Formula, Space group, System, Theory, Remark, Result, expt.
Sr2FeI6, Fm-3m, at 6 GPa, LDA, -, cell length a 10.01 Å; crystal density 6.575 g cm⁻³; mean NN distance 2.713 Å; minimum first-shell distance around I 2.477 Å; longest I–neighbour distance in the first coordination sphere 2.477 Å; ΔV/V_0 -11.75 %, -
PbSnO3, P4mm, -, PBE, doubtful, crystal density 8.763 g cm⁻³; mean NN distance 2.156 Å; lattice parameter c 4.174 Å; avg. NN distance at the Sn site (6 neighbors) 2.079 Å, PbSnO3 (phase not stated): density 8.1 g/cm³